{"formula": "(2×1) phase of H-covered Si(001)", "case": "band of the twist of SiH2 bonded to two Si (one mode per cell) at the reacting site before the step H* + H* → H2(g) (with one atom from each of two neighbouring top atoms that aren't dimerised (SiH-H and GeH-H); each site atom also has an outer H), 2.4 nm² surface cell", "xc": "PBEsol", "remark": "not checked against measurements", "per-cell infrared absorption intensity for light polarized normal to the surface [km/mol]": 0.0}
{"formula": "SiO₂(101) (α-cristobalite, 4.9 single silanols/nm²)", "case": "band of the O-H stretch of OH bonded to Hf (the lower in wavenumber of 2 such; one mode per cell) at the reacting site after the step Hf-O-H* + SiH3(NiPr2) → Hf-O-SiH3* + HNiPr2 (earlier: HfCl4 binds at O-H and loses Cl as HCl, then H2O replaces the grafted group's Cl with OH, releasing HCl (three times)), 1.6 nm² surface cell", "xc": "PBEsol", "remark": "not checked against measurements; the product may have lower forms", "per-cell infrared absorption intensity for light polarized normal to the surface [km/mol]": 19}
{"formula": "clean β-Si₃N₄(0001) surface", "case": "band of the antisymmetric deformation of CH3 bonded to N (the lower in wavenumber of 2 such; one mode per cell) at the reacting site after the step Hf(NEtMe)4 → Hf(NEtMe)3* + NEtMe*, 1.5 nm² surface cell", "xc": "rev-vdW-DF2", "remark": "not checked against measurements; the product may have lower forms", "per-cell infrared absorption intensity for light polarized normal to the surface [km/mol]": 1.0}
{"formula": "hydroxylated α-Al2O3(0001), with 15.3 bridging OH per nm²", "case": "band of the bend of OH bonded to two Al (the highest in wavenumber of 3 such; 8 modes per cell) at the reacting site before the step O-H* + HfI4 → O-HfI3* + HI, 1.4 nm² cell", "xc": "PBEsol", "remark": "not checked against measurements; rough, from few k-points", "per-cell infrared absorption intensity summed over x and y in the surface plane [km/mol]": 1300}
{"formula": "Ge(110) with adsorbed H covering the rest of the surface", "case": "band of the symmetric Si-Cl stretch of Cl bonded to Si (one mode per cell) at the reacting site after the step SiH2Cl2(g) → SiHCl2* + H* (at two bonded surface atoms (bare Ge and bare Ge)), 1.4 nm² surface cell", "xc": "r²SCAN+rVV10", "remark": "not checked against measurements; this method's intensities are noisy on Si and Ge, and weak ones by twofold or more; the product may have lower forms", "per-cell infrared absorption intensity for light polarized normal to the surface [km/mol]": 37}
{"formula": "bare monoclinic HfO₂ (1̄11) slab", "case": "band of the antisymmetric C-H stretch of CH3 bonded to N (the higher in wavenumber of 2 such; one mode per cell) at the reacting site after the step SiMe3(NMe2) → SiMe3* + NMe2*, 1.3 nm² surface cell", "xc": "PBEsol", "remark": "not checked against measurements; the product may have lower forms; rough, from few k-points", "per-cell infrared absorption intensity summed over x and y in the surface plane [km/mol]": 29}